vdW-DF-cx predicts that antifluorite Be2B [Fm-3m] has a cell parameter a of 4.584 Å. In experiments on Be2B (Fm-3m), a = 4.67 Å (cubic).